Calculated properties

Formula & Symmetry & Functional & Shear modulus G [GPa] & Elastic modulus (E) [GPa] \\
\hline
La5Sc & Cmcm & LDA & 22 & 53 \\
Rb2Mo3O10 & Pnma & r2SCAN+U+rVV10 & 25 & 60 \\
Hf9Mo4Ge & P63/mmc & r2SCAN & 64 & 168 \\
Ti10Hg7N6 & P63/mmc & r2SCAN & 72 & 185 \\
Sc2O2Te & P21/m & r2SCAN & 39 & 103 \\
ZnMn3Al8O16 & P-4m2 & r2SCAN+U & 90 & 235 \\
AuScO2 & P63/mmc & r2SCAN & 44 & 121 \\
La16Ga8AsN23 & P2 & r2SCAN+rVV10 & 54 & 142 \\
3R-MoTe2 & - & r2SCAN+rVV10 & 27 & 66 \\
Cs2ZrO3 & Cmce & r2SCAN+rVV10 & 11 & 30 \\
sodalite-type Ca4Al6O12S & I-43m & r2SCAN & 31 & 85 \\
CaTb2S4 & I-42d & r2SCAN & 40 & 102 \\